Calculated properties

| Compound | Space group | System | Theory | Result |
|---|---|---|---|---|
| WMoSe4 | - | sheet, -0.75% uniaxial strain in its plane, at right angles to a shortest lattice vector | HSE06@PBE | electron affinity 3.3 eV |
| AgLiS (silver lithium sulfide) | Cmcm | +2% biaxial strain parallel to (010) | DFT-LDA | computed band gap 1.5 eV |
| Na₂Be₃S₄ (sodium beryllium sulfide) | P6̄m2 | - | rSCAN | electron effective mass 0.54 electron masses |
| L12 TaIr3 | Pm-3m | - | GGA-PBEsol | elastic constant C44 277.5 GPa; Poisson's ratio (Hill average) 0.237; longitudinal speed of sound in a polycrystal 5.535 km/s; transverse speed of sound in a polycrystal 3.248 km/s; elastic Debye temperature 438.2 K |